tetragonal Hf₂ZrC₃ (I4/mmm) | r2SCAN | lattice constant a: 3.298 Å | lattice constant c: 13.99 Å | density: 10.56 g/cm³ | mean distance to the nearest neighbour: 2.318 Å | shortest distance between two atoms: 2.311 Å